We ran r²SCAN on CaNb$_{2}$Al$_{4}$ [I4/mmm] and found that its field gradient Vzz (Ca) is 1.02 ×10²¹ V/m², its field gradient's asymmetry (Ca) is 0.00, its quadrupole coupling size (Ca) is 1.00 MHz, its highest NQR line (Ca) is 0.215 MHz, its field gradient Vzz (Nb) is -1.90 ×10²¹ V/m² and its field gradient's asymmetry (Nb) is 0.00.
When Ba$_{2}$RuO$_{2}$Se$_{2}$ [C2/m] is calculated with r²SCAN, the field gradient Vzz (Se) is -22.1 ×10²¹ V/m² and the field gradient's asymmetry (Se) is 0.33.
We ran r2SCAN+rVV10 on Ba$_{3}$ScP$_{3}$ [P2$_{1}$/c] and found that its field gradient Vzz (Sc) is 2.65 ×10²¹ V/m², its field gradient's asymmetry (Sc) is 0.36, its quadrupole coupling size (Sc) is 14.1 MHz and its highest NQR line (Sc) is 2.98 MHz.
When CaLa5Ga6 [Cmmm] is calculated with r²SCAN, the field gradient Vzz (Ca) is -0.39 ×10²¹ V/m², the field gradient's asymmetry (Ca) is 0.67, the quadrupole coupling size (Ca) is 0.387 MHz and the highest NQR line (Ca) is 0.079 MHz.
We ran r²SCAN on Ti$_{4}$Co$_{4}$Ge$_{7}$ [I4/mmm] and found that its field gradient Vzz (Co) is -2.85 ×10²¹ V/m², its field gradient's asymmetry (Co) is 0.42, its quadrupole coupling size (Co) is 28.9 MHz and its highest NQR line (Co) is 6.09 MHz.
We ran r²SCAN on CaPt2SnSi [P4/nmm] and found that its field gradient Vzz (Si) is -2.17 ×10²¹ V/m² and its field gradient's asymmetry (Si) is 0.00.
When KSrFe$_{2}$I$_{8}$ [P1] is calculated with r2SCAN+U+rVV10, the field gradient Vzz (K) is -0.93 ×10²¹ V/m², the field gradient's asymmetry (K) is 0.96, the quadrupole coupling size (K) is 1.36 MHz, the highest NQR line (K) is 0.776 MHz, the field gradient Vzz (Sr) is -3.01 ×10²¹ V/m² and the field gradient's asymmetry (Sr) is 0.59.
We ran r²SCAN on CaY$_{2}$Sc [P4/mmm] and found that its field gradient Vzz (Sc) is 2.62 ×10²¹ V/m², its field gradient's asymmetry (Sc) is 0.00, its quadrupole coupling size (Sc) is 14.0 MHz and its highest NQR line (Sc) is 2.99 MHz.
We ran r²SCAN on K$_{6}$U$_{5}$V$_{2}$O$_{23}$ [P2$_{1}$/c] and found that its field gradient Vzz (V) is 5.44 ×10²¹ V/m², its field gradient's asymmetry (V) is 0.07, its quadrupole coupling size (V) is 6.84 MHz and its highest NQR line (V) is 1.47 MHz.
We ran r2SCAN+rVV10 on C$_{3}$HO$_{6}$Tb [Pnma] and found that its field gradient Vzz (H) is 2.46 ×10²¹ V/m², its field gradient's asymmetry (H) is 0.05, its quadrupole coupling size (H) is 0.170 MHz and its highest NQR line (H) is 0.129 MHz.
When Ba$_{2}$Mg$_{12}$Si$_{7}$ [P$\bar{3}$] is calculated with r²SCAN, the field gradient Vzz (Ba) is -5.84 ×10²¹ V/m², the field gradient's asymmetry (Ba) is 0.00, the quadrupole coupling size (Ba) is 33.3 MHz and the highest NQR line (Ba) is 16.6 MHz.
We ran r²SCAN on ordered Ba$_{1.5}$Sr$_{0.5}$ZnWO$_{6}$ [R3m] and found that its field gradient Vzz (Sr) is -0.89 ×10²¹ V/m², its field gradient's asymmetry (Sr) is 0.00, its quadrupole coupling size (Sr) is 6.58 MHz and its highest NQR line (Sr) is 1.10 MHz.